DFT results

[HISS] monoclinic HfO₂, ruthenium in an interstitial position (Ruᵢ), total spin moment of 1 μB in the +3 charge state and 2 μB in the +2 charge state (remark: the spin is unsure): mass-weighted displacement ΔQ between the charge states (+3/+2) = 4.06 amu^½ Å, largest displacement of an atom between the charge states (+3/+2) = 0.48 Å
[HSE06] wurtzite GaN, substitutional antimony on the nitrogen site (Sb(N)), total spin moment of 2 μB in the +2 charge state and 1 μB in the +1 charge state (remark: the spin is unsure): mass-weighted displacement ΔQ between the charge states (+2/+1) = 1.82 amu^½ Å, largest displacement of an atom between the charge states (+2/+1) = 0.10 Å
[r2SCAN] wurtzite AlN, substitutional nickel on the aluminum site (Ni(Al)), total spin moment of 3 μB in the 0 charge state and 2 μB in the -1 charge state: mass-weighted displacement ΔQ between the charge states (0/-1) = 0.84 amu^½ Å, largest displacement of an atom between the charge states (0/-1) = 0.11 Å
[r2SCAN] beta-Si₃N₄ (P6₃/m), vacancy–vacancy defect pair (V(N)–V(Si)), 3-fold Si-coordinated N site, mean distance 1.74 Å, total magnetic moment 1 μB for q = 0 and 0 μB for q = -1, metastable configuration for q = 0: mass-weighted displacement ΔQ between the charge states (0/-1) = 0.87 amu^½ Å, largest displacement of an atom between the charge states (0/-1) = 0.09 Å
[r2SCAN] Ga1 In1 O4 Zn1 (P2/m), substitutional osmium on the gallium site (Os(Ga)), cation-ordered structure, total magnetic moment 2 μB for q = +3 and 1 μB for q = +2: mass-weighted displacement ΔQ between the charge states (+3/+2) = 2.51 amu^½ Å, largest displacement of an atom between the charge states (+3/+2) = 0.22 Å
[HISS] ordered Hf₀.₅Zr₀.₅O₂ (Pc), substitutional yttrium on the hafnium site (Y(Hf)), μ_tot(q = +1) = 2 μB, μ_tot(q = 0) = 1 μB, q = 0 in a metastable atomic configuration (remark: the same atoms are lower as another defect): mass-weighted displacement ΔQ between the charge states (+1/0) = 3.42 amu^½ Å, largest displacement of an atom between the charge states (+1/0) = 0.17 Å
[HSE06] α-quartz SiO2 (P3221), interstitial Ag, net spin 1 μB at charge 0 and 0 μB at charge -1, in a metastable form at charge 0 (remark: one charge is never the lowest (negative U)): mass-weighted displacement ΔQ between the charge states (0/-1) = 2.42 amu^½ Å, largest displacement of an atom between the charge states (0/-1) = 0.17 Å
[r2SCAN] diamond cubic Si (Fd-3m), interstitial Ta, net spin 1 μB at charge 0 and 0 μB at charge -1: mass-weighted displacement ΔQ between the charge states (0/-1) = 0.93 amu^½ Å, largest displacement of an atom between the charge states (0/-1) = 0.06 Å
[DD-r²SCAN] 4H-SiC (P6₃mc), vacancy–vacancy defect pair (V(C)–V(Si)), hexagonal C site plus cubic (k) Si site, M(q = -2) = 0 μ_B, M(q = -3) = 1 μ_B: mass-weighted displacement ΔQ between the charge states (-2/-3) = 1.61 amu^½ Å, largest displacement of an atom between the charge states (-2/-3) = 0.18 Å
[HISS] zinc-blende GaAs (F-43m), iridium in an interstitial position (Irᵢ), total spin moment of 1 μB in the +2 charge state and 2 μB in the +1 charge state (remark: the spin is unsure): mass-weighted displacement ΔQ between the charge states (+2/+1) = 2.22 amu^½ Å, largest displacement of an atom between the charge states (+2/+1) = 0.09 Å
[HSE06] O vacancy near the amorphous HfO₂/amorphous In₃GaZn₂O₈ interface, distance to interface 1 = 2.9 Å, in a-In₃GaZn₂O₈, nearest neighbors 2 × Ga, 2 × In (remark: one site in one model; one charge is only metastable; the glass itself may hold the carrier; includes a wider rearrangement of the stack; not converged with the cell's size; a lower structure may be missing; this method missed its lab check; includes rebonding): mass-weighted displacement ΔQ between the charge states (+2/0) = 22.6 amu^½ Å
[HISS] bixbyite In2O3 (Ia-3), vacancy of In, on the In site with 6 O neighbours at a mean 2.19 Å, net spin 2 μB at charge +1 and 1 μB at charge 0 (remark: the same atoms are lower as another defect): mass-weighted displacement ΔQ between the charge states (+1/0) = 3.10 amu^½ Å, largest displacement of an atom between the charge states (+1/0) = 0.17 Å